First-principles data

Within DFT (PBEsol), a v$_\text{Tl}^{×}$ center in Tl$_2$PbHfS$_4$ (C2/c) (32-atom cell, μ$_i$ = μ$_i$(pure element)) is found to have a formation energy of 1.2 eV. Within DFT (r2SCAN), a neutral Ag-on-In antisite (site 1 of 2) in Au12AgIn3 (Amm2) (32-atom cell) is found to have a density of states within about 0.4 eV of the Fermi level of 0.293 states/eV per atom. LaAuO$_3$ (P2$_1$/m) was studied in SevenNet-l3i5 (machine-learned potential), where its formation energy equals -1.9 eV/atom. A v$_\text{Pt}^{×}$ center in La$_2$PtZn$_3$Ga$_4$ (P$\bar{4}$m2) (40-atom cell, μ$_i$ = μ$_i$(pure element)) was studied in PET-OMat-S (machine-learned potential), where its formation energy equals 2.0 eV. A Sn$_\text{In}$ center in Y$_3$IrPdAgIn$_3$ (P3) (site fraction 1/9) was studied in DFT (r2SCAN), where its lattice constant a equals 7.804 Å, its lattice constant c equals 3.758 Å, its mean distance from the doped site to its 4 nearest neighbours equals 2.843 Å and its change in volume per atom equals -0.093 %. Within DFT (r2SCAN), a W$_\text{Ta}$ center (site 4 of 5) in Ta$_5$NbC$_3$ (P3m1) (site fraction 1/20) is found to have a density of states within about 0.4 eV of the Fermi level of 0.281 states/eV per atom. Ba substituting for La (15-fold site) in La2Zn5Sn (P21/m) (1 in 8) was studied in optPBE-vdW (remark: doubtful: it includes the strain energy of another functional's geometry), where its substitution energy equals 1.0 eV. Within WC, Ti10AlGa (C2/m) (remark: doubtful: it includes the strain energy of another functional's geometry) is found to have an energy of mixing from Ti5Al and Ti5Ga in the Cmmm structure of 0.860 meV/atom. Within BLYP, the (001) surface of NbNiAs (Pnma) (10.8 Å film) is found to have a density of states within about 0.2 eV of the Fermi level of 0.585 states/eV per atom. Within r2SCAN+rVV10, a v$_\text{Mg}^{×}$ center (site 2 of 2) in Mg$_2$Zn$_6$S$_7$Se (Cm) (32-atom cell, μ$_i$ = μ$_i$(pure element)) (remark: doubtful: it includes the strain energy of another functional's geometry) is found to have a formation energy of 6.0 eV. A Cd$_\text{Al}$ center (next to 6 Al, 4 Co and 4 Cu) in RuCoCu$_2$Al$_4$ (P4mm) (site fraction 1/16) was studied in PBEsol+DMFT, where its largest lasting moment of a d shell in the paramagnet equals 0.214 μB and its largest instantaneous moment of a d shell equals 1.348 μB. Zr$_3$Ir$_2$PdAl$_3$ (P$\bar{6}$2m) was studied in MACE-MPA-0 (machine-learned potential), where its lowest optical phonon at the zone centre (negative if imaginary) equals 93.06 cm⁻¹. Within DFT (r2SCAN), Cd$_8$Se$_3$Te$_5$ (Cm) is found to have a lattice constant a of 9.047 Å, a lattice constant b of 18.09 Å and a lattice constant c of 7.830 Å. Within r2SCANh, Si substituting for Ge in Bi2Ge3O9 (P63/m) (1 in 6) is found to have a calculated widest gap near the Fermi level of 4.510 eV and a calculated gap between filled and empty levels of 4.510 eV. BaYBSe$_4$ (P2$_1$/m) was studied in optB88-vdW, where its calculated widest gap near the Fermi level equals 1.436 eV and its calculated gap between filled and empty levels equals 1.436 eV. Within DFT (r2SCAN), a (100)-oriented surface of CaFeO$_2$Cl (C2/m) (18.7 Å thin film) (remark: not the ground state) is found to have a largest spin moment on one atom of 3.940 μB. Within hybrid DFT (HSE06), a (10$\bar{1}$0)-oriented surface of Ni$_5$Si (P$\bar{6}$2m) (14.7 Å thin film) is found to have a density of states within about 0.2 eV of the Fermi level of 0.632 states/eV per atom. Within N12, a (110)-oriented surface of Y$_4$CuIn (P2$_1$/m) (8.3 Å thin film) is found to have a density of states within about 0.2 eV of the Fermi level of 1.118 states/eV per atom. Within DFT (LDA), BaOsFeO6 (P312) (remark: doubtful) is found to have a density of states within about 0.4 eV of the Fermi level of 0.544 states/eV per atom, a spin polarisation near the Fermi level of -34.75 % and a largest spin moment on one atom of 1.087 μB. Within PET-OMat-S (machine-learned potential), an Ar$_\text{i}^{×}$ center in Tl$_2$ZrSe$_3$ (P2$_1$/m) (24-atom cell, μ$_i$ = μ$_i$(pure element)) is found to have a formation energy of 2.1 eV. Within HSEsol+SOC, a neutral Zr vacancy in Be17Zr2 (R-3m) (38-atom cell) is found to have a density of states within about 0.4 eV of the Fermi level of 0.143 states/eV per atom. Ag substituting for Au (7-fold site) in Au4Sn2Sb (P21/m) (1 in 16) was studied in hybrid DFT (HSE06), where its substitution energy equals 0.4 eV. The (11-20) surface of NaFeO6I (P312) (10.0 Å film) was studied in vdW-DF2, where its largest spin moment on one atom equals 1.547 μB. Within DFT (r2SCAN), a Ti$_\text{Zr}$ center (next to 1 B and 5 N) in Zr$_5$BN$_4$ (I4/m) (site fraction 1/15) is found to have a density of states within about 0.4 eV of the Fermi level of 0.279 states/eV per atom.